At the r²SCAN+rVV10 level, an O dangling bond (backed by two Hf) with F in place of the O near the interface of amorphous HfO2 on monolayer WSe2 (at a depth of 1.1 Å in amorphous HfO$_{2}$ from interface 1) (remark: one site in one model; shallow levels aren't counted) shows a stable charge across the gap of monolayer WSe2 of 0.00 e.